Calculated properties

diamond cubic Si (Fd-3m), Be on Si's site, charge -2 by DFT-r2SCAN -> distance from Be to Si (the 4 nearest Si) 2.21 Å, stretching force constant between Be and Si (the 4 nearest Si) 5.7 eV/Å²